When the ligand transfer F* + Si(CH3)4 → CH3* + SiF(CH3)3, which hands CH3 to the added Al atom (originally bonded to 5 F) on α-AlF3(01-12) with one added AlF3 unit (1.92 nm² cell) is calculated with r2SCAN+rVV10 (remark: the product has a lower form), the length of the C–Al bond formed in the reaction, in the product geometry is 1.91 Å.